Relaxed structures from a DFT study of adsorbed atomic H on the (111) surface of Ir (Fm-3m); unreconstructed, with the B step (close-packed, with a triangular microfacet), on the vicinal (332) surface with terraces 12.5 Å wide, one H per 8.1 Å of step

They can include metastable forms, forms that only their symmetry keeps from distorting, and reference structures, such as a clean host or a free molecule. Many lattices were held, and may come from another functional.

A slab (1 H and 81 Ir atoms), relaxed in PBEsol with the first 39 atoms held:
82
Lattice="8.1361 0 0 0 12.7206 0 0 0 24.6" pbc="T T F"
Ir 1.356 8.095 5.485
Ir 4.068 8.095 5.485
Ir 6.78 8.095 5.485
Ir 0 10.408 5.894
Ir 2.712 10.408 5.894
Ir 5.424 10.408 5.894
Ir 1.356 0 6.303
Ir 4.068 0 6.303
Ir 6.78 0 6.303
Ir 0 2.313 6.711
Ir 2.712 2.313 6.711
Ir 5.424 2.313 6.711
Ir 1.356 4.626 7.12
Ir 4.068 4.626 7.12
Ir 6.78 4.626 7.12
Ir 0 6.939 7.529
Ir 2.712 6.939 7.529
Ir 5.424 6.939 7.529
Ir 1.356 9.251 7.938
Ir 4.068 9.251 7.938
Ir 6.78 9.251 7.938
Ir 0 11.564 8.347
Ir 2.712 11.564 8.347
Ir 5.424 11.564 8.347
Ir 1.356 1.156 8.756
Ir 4.068 1.156 8.756
Ir 6.78 1.156 8.756
Ir 0 3.469 9.165
Ir 2.712 3.469 9.165
Ir 5.424 3.469 9.165
Ir 1.356 5.782 9.573
Ir 4.068 5.782 9.573
Ir 6.78 5.782 9.573
Ir 0 8.095 9.982
Ir 2.712 8.095 9.982
Ir 5.424 8.095 9.982
Ir 1.356 10.408 10.391
Ir 4.068 10.408 10.391
Ir 6.78 10.408 10.391
Ir 2.713 12.715 10.78
Ir 5.424 12.715 10.778
Ir 8.135 12.715 10.78
Ir 1.356 2.314 11.197
Ir 4.069 2.315 11.201
Ir 6.779 2.315 11.201
Ir 0 4.611 11.622
Ir 2.712 4.611 11.622
Ir 5.424 4.612 11.621
Ir 1.356 6.904 12.026
Ir 4.069 6.902 12.026
Ir 6.779 6.902 12.026
Ir 0.003 9.238 12.418
Ir 2.709 9.238 12.418
Ir 5.424 9.236 12.414
Ir 1.356 11.552 12.829
Ir 4.063 11.554 12.825
Ir 6.785 11.554 12.825
Ir 0.004 1.121 13.206
Ir 2.708 1.121 13.206
Ir 5.424 1.122 13.206
Ir 1.356 3.447 13.619
Ir 4.068 3.447 13.621
Ir 6.78 3.447 13.621
Ir 2.714 5.824 14.145
Ir 5.424 5.828 14.146
Ir 8.135 5.824 14.145
Ir 1.356 8.104 14.417
Ir 4.068 8.115 14.422
Ir 6.781 8.115 14.422
Ir 2.743 10.382 14.847
Ir 5.424 10.402 14.819
Ir 8.105 10.382 14.847
Ir 4.083 0.008 15.223
Ir 6.765 0.008 15.223
Ir 1.356 0.022 15.261
Ir 2.714 2.277 15.62
Ir 5.424 2.278 15.621
Ir 8.134 2.277 15.62
Ir 1.356 4.499 15.979
Ir 4.067 4.499 15.98
Ir 6.781 4.499 15.98
H 1.356 11 15.978

A slab (1 H and 81 Ir atoms), relaxed in PBEsol with the first 39 atoms held:
82
Lattice="8.1361 0 0 0 12.7206 0 0 0 24.6" pbc="T T F"
Ir 1.356 8.095 5.485
Ir 4.068 8.095 5.485
Ir 6.78 8.095 5.485
Ir 0 10.408 5.894
Ir 2.712 10.408 5.894
Ir 5.424 10.408 5.894
Ir 1.356 0 6.303
Ir 4.068 0 6.303
Ir 6.78 0 6.303
Ir 0 2.313 6.711
Ir 2.712 2.313 6.711
Ir 5.424 2.313 6.711
Ir 1.356 4.626 7.12
Ir 4.068 4.626 7.12
Ir 6.78 4.626 7.12
Ir 0 6.939 7.529
Ir 2.712 6.939 7.529
Ir 5.424 6.939 7.529
Ir 1.356 9.251 7.938
Ir 4.068 9.251 7.938
Ir 6.78 9.251 7.938
Ir 0 11.564 8.347
Ir 2.712 11.564 8.347
Ir 5.424 11.564 8.347
Ir 1.356 1.156 8.756
Ir 4.068 1.156 8.756
Ir 6.78 1.156 8.756
Ir 0 3.469 9.165
Ir 2.712 3.469 9.165
Ir 5.424 3.469 9.165
Ir 1.356 5.782 9.573
Ir 4.068 5.782 9.573
Ir 6.78 5.782 9.573
Ir 0 8.095 9.982
Ir 2.712 8.095 9.982
Ir 5.424 8.095 9.982
Ir 1.356 10.408 10.391
Ir 4.068 10.408 10.391
Ir 6.78 10.408 10.391
Ir 0 12.715 10.779
Ir 2.712 12.715 10.778
Ir 5.424 12.715 10.778
Ir 1.356 2.314 11.199
Ir 4.068 2.318 11.198
Ir 6.78 2.314 11.199
Ir 0 4.612 11.622
Ir 2.712 4.612 11.623
Ir 5.424 4.612 11.623
Ir 1.356 6.903 12.025
Ir 4.068 6.901 12.025
Ir 6.78 6.903 12.025
Ir 0 9.238 12.419
Ir 2.711 9.236 12.416
Ir 5.425 9.236 12.416
Ir 1.353 11.554 12.828
Ir 4.068 11.554 12.824
Ir 6.783 11.554 12.828
Ir 0 1.121 13.21
Ir 2.708 1.122 13.206
Ir 5.428 1.122 13.206
Ir 1.355 3.444 13.62
Ir 4.068 3.446 13.619
Ir 6.781 3.444 13.62
Ir 0 5.826 14.145
Ir 2.713 5.827 14.144
Ir 5.424 5.827 14.144
Ir 1.358 8.116 14.422
Ir 4.068 8.115 14.421
Ir 6.778 8.116 14.422
Ir 0 10.367 14.837
Ir 2.726 10.394 14.818
Ir 5.41 10.394 14.818
Ir 1.385 0.009 15.249
Ir 6.751 0.009 15.249
Ir 4.068 12.716 15.223
Ir 0 2.289 15.623
Ir 2.715 2.278 15.62
Ir 5.421 2.278 15.62
Ir 1.358 4.502 15.978
Ir 4.068 4.5 15.98
Ir 6.778 4.502 15.978
H 0 11.774 16.125

A slab (1 H and 81 Ir atoms), relaxed in PBEsol with the first 39 atoms held:
82
Lattice="8.1361 0 0 0 12.7206 0 0 0 24.6" pbc="T T F"
Ir 1.356 8.095 5.485
Ir 4.068 8.095 5.485
Ir 6.78 8.095 5.485
Ir 0 10.408 5.894
Ir 2.712 10.408 5.894
Ir 5.424 10.408 5.894
Ir 1.356 0 6.303
Ir 4.068 0 6.303
Ir 6.78 0 6.303
Ir 0 2.313 6.711
Ir 2.712 2.313 6.711
Ir 5.424 2.313 6.711
Ir 1.356 4.626 7.12
Ir 4.068 4.626 7.12
Ir 6.78 4.626 7.12
Ir 0 6.939 7.529
Ir 2.712 6.939 7.529
Ir 5.424 6.939 7.529
Ir 1.356 9.251 7.938
Ir 4.068 9.251 7.938
Ir 6.78 9.251 7.938
Ir 0 11.564 8.347
Ir 2.712 11.564 8.347
Ir 5.424 11.564 8.347
Ir 1.356 1.156 8.756
Ir 4.068 1.156 8.756
Ir 6.78 1.156 8.756
Ir 0 3.469 9.165
Ir 2.712 3.469 9.165
Ir 5.424 3.469 9.165
Ir 1.356 5.782 9.573
Ir 4.068 5.782 9.573
Ir 6.78 5.782 9.573
Ir 0 8.095 9.982
Ir 2.712 8.095 9.982
Ir 5.424 8.095 9.982
Ir 1.356 10.408 10.391
Ir 4.068 10.408 10.391
Ir 6.78 10.408 10.391
Ir 0 12.716 10.776
Ir 2.712 12.715 10.777
Ir 5.424 12.715 10.777
Ir 1.356 2.315 11.2
Ir 4.068 2.315 11.199
Ir 6.78 2.315 11.2
Ir 0 4.614 11.625
Ir 2.712 4.614 11.624
Ir 5.424 4.614 11.624
Ir 1.356 6.906 12.034
Ir 4.068 6.905 12.029
Ir 6.78 6.906 12.034
Ir 0 9.233 12.421
Ir 2.712 9.237 12.411
Ir 5.424 9.237 12.411
Ir 1.355 11.553 12.823
Ir 4.068 11.553 12.823
Ir 6.781 11.553 12.823
Ir 0 1.124 13.204
Ir 2.712 1.124 13.204
Ir 5.424 1.124 13.204
Ir 1.357 3.447 13.623
Ir 4.068 3.444 13.621
Ir 6.779 3.447 13.623
Ir 0 5.791 14.149
Ir 2.723 5.817 14.153
Ir 5.413 5.817 14.153
Ir 1.384 8.137 14.447
Ir 4.068 8.119 14.423
Ir 6.752 8.137 14.447
Ir 0 10.421 14.823
Ir 2.713 10.408 14.818
Ir 5.423 10.408 14.818
Ir 1.358 12.716 15.223
Ir 4.068 12.717 15.222
Ir 6.779 12.716 15.223
H 0 7.264 15.376
Ir 0 2.264 15.622
Ir 2.712 2.262 15.623
Ir 5.424 2.262 15.623
Ir 1.367 4.474 15.994
Ir 4.068 4.483 15.989
Ir 6.769 4.474 15.994

A slab (1 H and 81 Ir atoms), relaxed in PBEsol with the first 39 atoms held:
82
Lattice="8.1361 0 0 0 12.7206 0 0 0 24.6" pbc="T T F"
Ir 1.356 8.095 5.485
Ir 4.068 8.095 5.485
Ir 6.78 8.095 5.485
Ir 0 10.408 5.894
Ir 2.712 10.408 5.894
Ir 5.424 10.408 5.894
Ir 1.356 0 6.303
Ir 4.068 0 6.303
Ir 6.78 0 6.303
Ir 0 2.313 6.711
Ir 2.712 2.313 6.711
Ir 5.424 2.313 6.711
Ir 1.356 4.626 7.12
Ir 4.068 4.626 7.12
Ir 6.78 4.626 7.12
Ir 0 6.939 7.529
Ir 2.712 6.939 7.529
Ir 5.424 6.939 7.529
Ir 1.356 9.251 7.938
Ir 4.068 9.251 7.938
Ir 6.78 9.251 7.938
Ir 0 11.564 8.347
Ir 2.712 11.564 8.347
Ir 5.424 11.564 8.347
Ir 1.356 1.156 8.756
Ir 4.068 1.156 8.756
Ir 6.78 1.156 8.756
Ir 0 3.469 9.165
Ir 2.712 3.469 9.165
Ir 5.424 3.469 9.165
Ir 1.356 5.782 9.573
Ir 4.068 5.782 9.573
Ir 6.78 5.782 9.573
Ir 0 8.095 9.982
Ir 2.712 8.095 9.982
Ir 5.424 8.095 9.982
Ir 1.356 10.408 10.391
Ir 4.068 10.408 10.391
Ir 6.78 10.408 10.391
Ir 0 12.715 10.778
Ir 2.712 12.715 10.778
Ir 5.424 12.715 10.778
Ir 1.356 2.311 11.202
Ir 4.068 2.314 11.199
Ir 6.78 2.314 11.199
Ir -0.001 4.612 11.628
Ir 2.713 4.612 11.628
Ir 5.424 4.613 11.623
Ir 1.356 6.903 12.024
Ir 4.071 6.906 12.024
Ir 6.777 6.906 12.024
Ir 0 9.235 12.416
Ir 2.712 9.235 12.416
Ir 5.424 9.235 12.416
Ir 1.356 11.553 12.826
Ir 4.068 11.552 12.825
Ir 6.78 11.552 12.825
Ir 0.001 1.129 13.214
Ir 2.711 1.129 13.214
Ir 5.424 1.122 13.205
Ir 1.356 3.443 13.629
Ir 4.065 3.444 13.621
Ir 6.783 3.444 13.621
Ir 5.424 5.828 14.146
Ir 0.004 5.83 14.154
Ir 2.708 5.83 14.154
Ir 1.356 8.118 14.423
Ir 4.067 8.115 14.422
Ir 6.781 8.115 14.422
Ir 2.714 10.397 14.82
Ir 5.424 10.396 14.82
Ir 8.134 10.397 14.82
Ir 1.356 12.699 15.22
Ir 4.07 12.706 15.224
Ir 6.778 12.706 15.224
Ir 5.424 2.263 15.624
Ir 2.74 2.243 15.65
Ir 8.108 2.243 15.65
Ir 1.356 4.504 15.985
Ir 4.087 4.5 15.973
Ir 6.761 4.5 15.973
H 1.356 2.877 16.855

A slab (1 H and 81 Ir atoms), relaxed in PBEsol with the first 39 atoms held:
82
Lattice="8.1361 0 0 0 12.7206 0 0 0 24.6" pbc="T T F"
Ir 1.356 8.095 5.485
Ir 4.068 8.095 5.485
Ir 6.78 8.095 5.485
Ir 0 10.408 5.894
Ir 2.712 10.408 5.894
Ir 5.424 10.408 5.894
Ir 1.356 0 6.303
Ir 4.068 0 6.303
Ir 6.78 0 6.303
Ir 0 2.313 6.711
Ir 2.712 2.313 6.711
Ir 5.424 2.313 6.711
Ir 1.356 4.626 7.12
Ir 4.068 4.626 7.12
Ir 6.78 4.626 7.12
Ir 0 6.939 7.529
Ir 2.712 6.939 7.529
Ir 5.424 6.939 7.529
Ir 1.356 9.251 7.938
Ir 4.068 9.251 7.938
Ir 6.78 9.251 7.938
Ir 0 11.564 8.347
Ir 2.712 11.564 8.347
Ir 5.424 11.564 8.347
Ir 1.356 1.156 8.756
Ir 4.068 1.156 8.756
Ir 6.78 1.156 8.756
Ir 0 3.469 9.165
Ir 2.712 3.469 9.165
Ir 5.424 3.469 9.165
Ir 1.356 5.782 9.573
Ir 4.068 5.782 9.573
Ir 6.78 5.782 9.573
Ir 0 8.095 9.982
Ir 2.712 8.095 9.982
Ir 5.424 8.095 9.982
Ir 1.356 10.408 10.391
Ir 4.068 10.408 10.391
Ir 6.78 10.408 10.391
Ir 5.424 -0.001 10.773
Ir 0 12.715 10.779
Ir 2.712 12.715 10.779
Ir 1.356 2.314 11.199
Ir 4.068 2.314 11.201
Ir 6.78 2.314 11.201
Ir 0 4.611 11.622
Ir 2.712 4.611 11.622
Ir 5.424 4.611 11.621
Ir 1.356 6.905 12.031
Ir 4.068 6.903 12.028
Ir 6.78 6.903 12.028
Ir 0.002 9.24 12.418
Ir 2.71 9.24 12.418
Ir 5.424 9.237 12.413
Ir 1.356 11.548 12.832
Ir 4.063 11.552 12.824
Ir 6.785 11.552 12.824
Ir 0.001 1.122 13.206
Ir 2.711 1.122 13.206
Ir 5.424 1.121 13.205
Ir 1.356 3.445 13.621
Ir 4.069 3.447 13.622
Ir 6.779 3.447 13.622
Ir 2.715 5.822 14.149
Ir 5.424 5.824 14.147
Ir 8.133 5.822 14.149
Ir 1.356 8.09 14.411
Ir 4.074 8.114 14.423
Ir 6.774 8.114 14.423
Ir 5.424 10.399 14.816
Ir 2.736 10.399 14.859
Ir 8.112 10.399 14.859
Ir 1.356 0.026 15.225
Ir 4.073 0.004 15.223
Ir 6.775 0.004 15.223
Ir 2.716 2.275 15.622
Ir 5.424 2.271 15.622
Ir 8.132 2.275 15.622
Ir 1.356 4.495 15.982
Ir 4.068 4.496 15.982
Ir 6.781 4.496 15.982
H 1.356 10.192 15.993

A slab (1 H and 81 Ir atoms), relaxed in PBEsol with the first 39 atoms held:
82
Lattice="8.1361 0 0 0 12.7206 0 0 0 24.6" pbc="T T F"
Ir 1.356 8.095 5.485
Ir 4.068 8.095 5.485
Ir 6.78 8.095 5.485
Ir 0 10.408 5.894
Ir 2.712 10.408 5.894
Ir 5.424 10.408 5.894
Ir 1.356 0 6.303
Ir 4.068 0 6.303
Ir 6.78 0 6.303
Ir 0 2.313 6.711
Ir 2.712 2.313 6.711
Ir 5.424 2.313 6.711
Ir 1.356 4.626 7.12
Ir 4.068 4.626 7.12
Ir 6.78 4.626 7.12
Ir 0 6.939 7.529
Ir 2.712 6.939 7.529
Ir 5.424 6.939 7.529
Ir 1.356 9.251 7.938
Ir 4.068 9.251 7.938
Ir 6.78 9.251 7.938
Ir 0 11.564 8.347
Ir 2.712 11.564 8.347
Ir 5.424 11.564 8.347
Ir 1.356 1.156 8.756
Ir 4.068 1.156 8.756
Ir 6.78 1.156 8.756
Ir 0 3.469 9.165
Ir 2.712 3.469 9.165
Ir 5.424 3.469 9.165
Ir 1.356 5.782 9.573
Ir 4.068 5.782 9.573
Ir 6.78 5.782 9.573
Ir 0 8.095 9.982
Ir 2.712 8.095 9.982
Ir 5.424 8.095 9.982
Ir 1.356 10.408 10.391
Ir 4.068 10.408 10.391
Ir 6.78 10.408 10.391
Ir 2.721 0.001 10.771
Ir 5.415 0.001 10.771
Ir 0 12.715 10.78
Ir 1.356 2.312 11.2
Ir 4.068 2.311 11.208
Ir 6.78 2.312 11.2
Ir 0 4.612 11.624
Ir 2.713 4.611 11.622
Ir 5.424 4.611 11.622
Ir 1.354 6.907 12.032
Ir 4.068 6.903 12.027
Ir 6.782 6.907 12.032
Ir 0 9.24 12.422
Ir 2.709 9.237 12.415
Ir 5.427 9.237 12.415
Ir 1.348 11.547 12.829
Ir 4.068 11.55 12.832
Ir 6.788 11.547 12.829
Ir 0 1.12 13.206
Ir 2.71 1.117 13.21
Ir 5.426 1.117 13.21
Ir 1.357 3.445 13.621
Ir 6.779 3.445 13.621
Ir 4.068 3.451 13.622
Ir 0 5.826 14.149
Ir 2.712 5.823 14.146
Ir 5.424 5.823 14.146
Ir 1.364 8.112 14.421
Ir 4.068 8.12 14.424
Ir 6.772 8.112 14.421
Ir 2.72 10.402 14.819
Ir 5.416 10.402 14.819
Ir 0 10.399 14.896
Ir 1.362 0.006 15.223
Ir 6.774 0.006 15.223
Ir 4.068 12.719 15.228
Ir 0 2.272 15.62
Ir 2.715 2.274 15.623
Ir 5.421 2.274 15.623
Ir 1.355 4.494 15.981
Ir 4.068 4.497 15.982
Ir 6.781 4.494 15.981
H 0 10.095 16.464

A slab (1 H and 81 Ir atoms), relaxed in PBEsol with the first 39 atoms held:
82
Lattice="8.1361 0 0 0 12.7206 0 0 0 24.6" pbc="T T F"
Ir 1.356 8.095 5.485
Ir 4.068 8.095 5.485
Ir 6.78 8.095 5.485
Ir 0 10.408 5.894
Ir 2.712 10.408 5.894
Ir 5.424 10.408 5.894
Ir 1.356 0 6.303
Ir 4.068 0 6.303
Ir 6.78 0 6.303
Ir 0 2.313 6.711
Ir 2.712 2.313 6.711
Ir 5.424 2.313 6.711
Ir 1.356 4.626 7.12
Ir 4.068 4.626 7.12
Ir 6.78 4.626 7.12
Ir 0 6.939 7.529
Ir 2.712 6.939 7.529
Ir 5.424 6.939 7.529
Ir 1.356 9.251 7.938
Ir 4.068 9.251 7.938
Ir 6.78 9.251 7.938
Ir 0 11.564 8.347
Ir 2.712 11.564 8.347
Ir 5.424 11.564 8.347
Ir 1.356 1.156 8.756
Ir 4.068 1.156 8.756
Ir 6.78 1.156 8.756
Ir 0 3.469 9.165
Ir 2.712 3.469 9.165
Ir 5.424 3.469 9.165
Ir 1.356 5.782 9.573
Ir 4.068 5.782 9.573
Ir 6.78 5.782 9.573
Ir 0 8.095 9.982
Ir 2.712 8.095 9.982
Ir 5.424 8.095 9.982
Ir 1.356 10.408 10.391
Ir 4.068 10.408 10.391
Ir 6.78 10.408 10.391
Ir 0 12.715 10.779
Ir 2.712 12.714 10.777
Ir 5.424 12.714 10.777
Ir 1.357 2.311 11.195
Ir 4.068 2.313 11.198
Ir 6.779 2.311 11.195
Ir 0 4.609 11.624
Ir 2.713 4.613 11.623
Ir 5.423 4.613 11.623
Ir 1.357 6.904 12.03
Ir 4.068 6.903 12.033
Ir 6.779 6.904 12.03
Ir 0 9.236 12.418
Ir 2.712 9.236 12.417
Ir 5.424 9.236 12.417
Ir 1.356 11.554 12.826
Ir 4.068 11.552 12.823
Ir 6.78 11.554 12.826
Ir 0 1.13 13.21
Ir 2.712 1.123 13.208
Ir 5.424 1.123 13.208
Ir 1.352 3.449 13.62
Ir 4.068 3.44 13.615
Ir 6.784 3.449 13.62
Ir 0 5.813 14.126
Ir 2.708 5.824 14.141
Ir 5.428 5.824 14.141
Ir 1.356 8.119 14.425
Ir 4.068 8.123 14.427
Ir 6.781 8.119 14.425
Ir 0 10.402 14.822
Ir 2.712 10.401 14.822
Ir 5.424 10.401 14.822
Ir 4.068 0 15.224
Ir 1.357 12.715 15.225
Ir 6.779 12.715 15.225
Ir 0 2.26 15.615
Ir 2.706 2.267 15.62
Ir 5.43 2.267 15.62
Ir 1.4 4.511 16.021
Ir 4.068 4.487 15.974
Ir 6.736 4.511 16.021
H 0 4.804 17.089

A slab (1 H and 81 Ir atoms), relaxed in PBEsol with the first 39 atoms held:
82
Lattice="8.1361 0 0 0 12.7206 0 0 0 24.6" pbc="T T F"
Ir 1.356 8.095 5.485
Ir 4.068 8.095 5.485
Ir 6.78 8.095 5.485
Ir 0 10.408 5.894
Ir 2.712 10.408 5.894
Ir 5.424 10.408 5.894
Ir 1.356 0 6.303
Ir 4.068 0 6.303
Ir 6.78 0 6.303
Ir 0 2.313 6.711
Ir 2.712 2.313 6.711
Ir 5.424 2.313 6.711
Ir 1.356 4.626 7.12
Ir 4.068 4.626 7.12
Ir 6.78 4.626 7.12
Ir 0 6.939 7.529
Ir 2.712 6.939 7.529
Ir 5.424 6.939 7.529
Ir 1.356 9.251 7.938
Ir 4.068 9.251 7.938
Ir 6.78 9.251 7.938
Ir 0 11.564 8.347
Ir 2.712 11.564 8.347
Ir 5.424 11.564 8.347
Ir 1.356 1.156 8.756
Ir 4.068 1.156 8.756
Ir 6.78 1.156 8.756
Ir 0 3.469 9.165
Ir 2.712 3.469 9.165
Ir 5.424 3.469 9.165
Ir 1.356 5.782 9.573
Ir 4.068 5.782 9.573
Ir 6.78 5.782 9.573
Ir 0 8.095 9.982
Ir 2.712 8.095 9.982
Ir 5.424 8.095 9.982
Ir 1.356 10.408 10.391
Ir 4.068 10.408 10.391
Ir 6.78 10.408 10.391
Ir 2.714 12.714 10.78
Ir 5.424 12.715 10.777
Ir 8.134 12.714 10.78
Ir 1.356 2.299 11.172
Ir 4.067 2.314 11.199
Ir 6.781 2.314 11.199
Ir -0.001 4.612 11.623
Ir 2.713 4.612 11.623
Ir 5.424 4.615 11.623
Ir 1.356 6.902 12.031
Ir 4.069 6.906 12.03
Ir 6.779 6.906 12.03
Ir 0.001 9.236 12.419
Ir 2.711 9.236 12.419
Ir 5.424 9.232 12.417
Ir 1.356 11.558 12.827
Ir 4.068 11.552 12.825
Ir 6.78 11.552 12.825
Ir 0.001 1.132 13.214
Ir 2.711 1.132 13.214
Ir 5.424 1.125 13.205
Ir 1.356 3.436 13.607
Ir 4.066 3.453 13.62
Ir 6.782 3.453 13.62
Ir 0.005 5.813 14.147
Ir 2.707 5.813 14.147
Ir 5.424 5.83 14.163
Ir 1.356 8.115 14.425
Ir 4.069 8.124 14.428
Ir 6.779 8.124 14.428
Ir 0.001 10.403 14.823
Ir 2.711 10.403 14.823
Ir 5.424 10.408 14.822
Ir 1.356 12.716 15.227
Ir 4.069 12.718 15.223
Ir 6.779 12.718 15.223
Ir 0.003 2.277 15.618
Ir 2.709 2.277 15.618
Ir 5.424 2.27 15.619
Ir 1.356 4.52 16.032
Ir 4.077 4.494 15.984
Ir 6.771 4.494 15.984
H 1.356 4.362 17.63
